Simulation summary

one N atom replacing one O atom in amorphous In-Ga-Zn oxide (In:Ga:Zn atomic ratio 5:1:6), oxygen position formerly bound to one gallium (1.84 Å) and two indium atoms (2.06, 2.16 Å) by HISS (remark: a learned potential made the glass; not checked against measurements, and a related check on crystals missed; a single hole may be bound too weakly; one site in one model) → E_c − ε(0/+1) 1.71 eV, E_c − ε(-1/0) 1.00 eV, ε(0/+1) − E_v 1.40 eV, ε(-1/0) − E_v 2.11 eV
bare (10-10)-oriented GaN substrate, etch step *NH2 + *NH → *N + NH3(g) (NH3 forming from NH2 and a neighbouring NH; once the site has reacted with 3 HF), simulation box with 0.99 nm² in-plane area by HSE06-D3(BJ)//r2SCAN+rVV10 (remark: not checked against measurements; a better way to the gas may need less; the initial surface may have a lower form) → overall E_a (max. rise from any state to a later one, incl. desorption) 4.51 eV
O at an interstitial site of the Σ5(310)[001] STGB in Al3Sc (L12 structure), areal solute density 0.95 atoms/nm² by PBEsol + Landauer transport (remark: the same calculation in r2SCAN missed its lab check on pure metals' clean boundaries; may not be converged) → RA_doped − RA_clean 0.040 fΩ m², AR 1.80 fΩ m², mean reflection coefficient for electrons 51.1 %, ballistic Landauer conductance per unit area 0.2844 ×10¹⁵ S/m²
gaseous NiCl2(NHMe2), name: dichloro(dimethylamine)nickel by ωB97X-D3(BJ) → Ni–Cl interatomic distance (central atom to ligand) 2.140 Å, distance between the nickel and nitrogen atoms 2.030 Å, bond angle ∠(Cl–Ni–Cl) 159 °, smallest Cl–Ni–N bond angle 99 °, largest angle subtended at Ni by Cl and N 103 °
gas-phase ion-pair formation e⁻ + TiCl4(SMe2) → TiCl4⁻ + Me2S⁺ + e⁻ by ωB97M-V//ωB97X-D3(BJ) (remark: not checked against measurements) → thermochemical threshold at 0 K 5.96 eV
Ge(100)-(2×1), with one Br on each dimer atom, etch step (*Ge)GeBr3 → *GeBr + GeBr2(g) (GeBr2 leaving; once the site has reacted with 2 Br2), 1.28 nm² cell by r2SCAN+rVV10 (remark: this method missed its lab check on barriers; includes the strain of a crowded layer; may include the relief of strain in an etched pit; other bonds change too) → E_a,rev (from adsorbed products) 0.91 eV
bare TiN(100) surface versus an amorphous SiO2 surface with 4.1 OH per nm², initial uptake of bis(ethylbenzene)molybdenum after the inhibitor acetylacetone (enol) (100 Pa; a full layer wherever it stays), precursor pressure of 10 Pa by transition-state theory on rev-vdW-DF2//r2SCAN+rVV10 (no better than guessing on published processes) (remark: this method missed its lab check on sticking probabilities; first steps on ideal surfaces, not a film's selectivity; one patch of a glass that a learned potential made; the limits are for a further step that takes 1 s or no time; the slab has a lower form; this approach missed its lab check on selectivity; uptake on SiO2 is rough; uptake on TiN(100) is rough) → lower limit of log10 of the uptake rate on TiN(100) over that on SiO2 at 150 °C -45.6, lower limit of log10 of the uptake rate on TiN(100) over that on SiO2 at 250 °C -36.9, lower limit of log10 of the uptake rate on TiN(100) over that on SiO2 at 350 °C -30.9, upper bound on log10(r_TiN(100)/r_SiO2) at 150 °C -43.2, upper bound on log10(r_TiN(100)/r_SiO2) at 250 °C -32.3, upper bound on log10(r_TiN(100)/r_SiO2) at 350 °C -24.9
pristine ruthenium (0001) substrate, S atom (bonded to H and C, and to 2 Ru of the surface) of intact adsorbed PhSH, adsorbed at an areal density of 0.99/nm² by PBEsol ΔSCF on r2SCAN+rVV10 geometries (remark: its lab check passed, but had no case like this; at best metastable, as a reacted form is lower) → S 2p3/2 BE (vs. E_F, one-point calibration to experiment) 164.15 eV
NBN(a) → BN(a) + N(a) on the Ir(111) facet by harmonic transition-state theory on rev-vdW-DF2 (remark: this method missed its lab check on barriers) → log10 of the rate constant of the forward reaction in s⁻¹ at 200 °C 3.3, log10 of the rate constant of the forward reaction in s⁻¹ at 300 °C 4.9, log10 of the rate constant of the forward reaction in s⁻¹ at 400 °C 6.1, log10 of the backward rate constant in site⁻¹ s⁻¹ at 300 °C and unit coverages 0.7
model native oxide of Cu: Cu2O(100), bridging OH coverage 5.6 per nm², reaction O-H* + RuCpEt(CO)2 → O-RuEt(CO)2* + CpH (RuCpEt(CO)2 = dicarbonyl(cyclopentadienyl)(ethyl)ruthenium), 1.43 nm² of surface per supercell by rev-vdW-DF2//r2SCAN+rVV10 (remark: r2SCAN+rVV10 missed its lab check on barriers; a higher saddle may lie on the way) → activation barrier from the adsorbed state 1.45 eV, energy of the transition state with respect to the separated reactants 0.80 eV
MoO2I + SiCl3I abstraction channel of the gas-phase MoO2I2 + SiCl3 reaction by PW6B95-D3(BJ)//ωB97X-D3(BJ) (remark: the same calculation in ωB97M-V missed its lab check on transition metals' reaction enthalpies) → ΔH_r(T = 298 K) -17.4 kJ/mol
solid In2O3 in Ia-3, etch reaction 1/2 In2O3(s) + 3 H(Me2amd)(g) → In(Me2amd)3(g) + 1.5 H2O(g) (Me2amd = N,N'-dimethylacetamidinate) by r2SCAN+rVV10 → overall reaction energy per removed atom 1.19 eV
alpha-Al2O3 in R-3c, Fe on Al's site, neutral, 5 unpaired electrons, 1e20 defects/cm³ by PBEsol (partly with r2SCAN force constants) + T-matrix and Boltzmann transport (remark: the same calculation in r2SCAN missed its lab check; leaves out scattering by the defect's spin or reorientation) → mode-averaged phonon-defect scattering rate at 2 THz with only the interatomic force constants (IFCs) perturbed 0.063 ns⁻¹, mode-averaged phonon-defect scattering rate at 3 THz with only the interatomic force constants (IFCs) perturbed 0.33 ns⁻¹, mode-averaged phonon-defect scattering rate at 4 THz with only the interatomic force constants (IFCs) perturbed 1.2 ns⁻¹, mode-averaged phonon-defect scattering rate at 6 THz with only the interatomic force constants (IFCs) perturbed 13 ns⁻¹, mode-averaged phonon-defect scattering rate at 8 THz with only the interatomic force constants (IFCs) perturbed 48 ns⁻¹, mode-averaged phonon-defect scattering rate at 12 THz with only the interatomic force constants (IFCs) perturbed 50 ns⁻¹
gaseous Zr(MeCp)(OMe)⁺, doublet, cation of: methoxo(methylcyclopentadienyl)zirconium by ωB97X-D3(BJ) → min. Zr-C distance (centre to ligand) 2.380 Å, longest centre–ligand distance r_max(Zr–C) 2.522 Å, distance between the zirconium and oxygen atoms 1.898 Å, MeCp-Zr-O angle 166 degrees
interfacial Sn at coincident Cu(111)/w-AlN(0001) (Al-terminated), lowest-energy site, one solute atom per 0.72 nm², 13:9 surface unit cell match, twist angle 13.9°, AlN strain -2.2% and -2.2% by r²SCAN (remark: an idealized interface, with no sites tried inside the AlN) → shortest Sn-Cu distance from the solute 2.61 Å, shortest Sn-Al distance from the solute 2.68 Å, shortest Sn-N distance from the solute 3.55 Å, net atomic charge of the Sn solute (Bader) -0.11 e, Hirshfeld magnetic moment of the Sn solute 0.00 μB, Voronoi volume of the Sn solute 14.3 Å³
monoclinic Ga2O3, substitutional Hg on the Ga site, at the Ga site with 6 O neighbors (average distance 2.00 Å), spin moment 1 μB in the 0 charge state and 0 μB in the -1 charge state by HSE → ε(-1/0) − E_v 1.63 eV, E_c − ε(-1/0) 2.58 eV
isolated neutral S–Mo diatomic system, classical trajectories on the repulsive branch of the lowest potential curve found, at the stated c.m. energy by scalar-relativistic LDA (remark: not checked against measurements) → transport cross section at 100 eV 3.76 Å², transport cross section at 300 eV 2.33 Å², transport cross section at 1000 eV 1.17 Å², transport cross section at 3000 eV 0.566 Å²
diamond cubic Si in Fd-3m, interstitial Re atom, charge +1, atom: Re with 10 Si at 2.43 to 2.74 Å, part of the defect by HSE06 ΔSCF on r2SCAN geometries (remark: such values missed their lab check, which had only other elements; one k-point can split like atoms by about 0.3 eV; the frozen core may make Re's shifts too large) → Re 4f core-level binding energy shift relative to substitutional Re on the Si site in charge state -1 2.04 eV
LaF3(0001), reaction La(HCOO)3* → La vacancy + La(HCOO)3(g) at a top La atom (originally bonded to 9 F), periodic surface cell, 1.33 nm² in area by RPBE//r2SCAN+rVV10 (remark: not checked against measurements) → E_des(etch product) 2.29 eV
Rh_i in a-SiN:H ([H] = 20 at.%), ensemble mean over amorphous models, lowest-energy site in each by r2SCAN+rVV10 on r2SCAN geometries (remark: not checked against measurements; the glass is a bond-switching model; the guest binds to a flaw of the glass in some cells; inside a band) → ε(+2/+3) − E_v -0.51 eV
dissociative electron attachment to gas-phase IrOBr2 yielding IrBr2⁻ + O by PBE0-D3(BJ)//ωB97X-D3(BJ) (remark: not checked against measurements; includes a large, rough spin-orbit shift) → thermochemical threshold at 0 K 1.24 eV
the reaction Si(CH3)(OH)* → CH3* + SiOH* on Mo(110) by rev-vdW-DF2 (remark: not checked against measurements) → energy of reaction with all species adsorbed separately -0.46 eV
β-Si3N4 in P63/m, B on Si's site next to C on Si's site, charge +1, spin 1, about Cs symmetry, nucleus: B with 4 N at 1.55 to 1.61 Å, part of the defect, 1.61 Å from the atom with the most spin by HSE (remark: in a test radical the isotropic part was over 25% off the all-electron value) → isotropic ¹¹B hyperfine coupling constant -14.5 MHz, axial part b of the boron-11 hyperfine tensor (where A∥ = a + 2b) 2.73 MHz
In-Zn-O in the amorphous phase (In:Zn at. ratio 1:3), Zn atom (bonded to 5 O; to 4 O without the defect; 2.34 Å from the defect) at interstitial H (charge +1; as a hydroxyl; nearest metals Zn at 2.3 Å, In at 2.5 Å, Zn at 2.7 Å, Zn at 2.7 Å and Zn at 2.8 Å) by LAK on r2SCAN geometries (remark: such values missed their lab check; a learned potential made the glass; includes a lasting rearrangement of the glass) → ⁶⁷Zn quadrupole coupling constant (C_Q) -12.4 MHz